DFT results

Ba₃H₂O₅Y₂ (Imm2) | HSE06 hybrid DFT | computed electronic band gap: 4.80 eV